V2GaC in P63/mmc, Au substituting for Ga, 1 in 8
functional: MACE-MPA-0 (machine-learned potential)
energy of substitution: 0.53 eV